First-principles data

VCo2NiSi5 (P3m1), Ge substituting for Si (site 1 of 5), 1 in 20 by r2SCAN+rVV10 => density of states within about 0.4 eV of the Fermi energy 0.261 states/eV per atom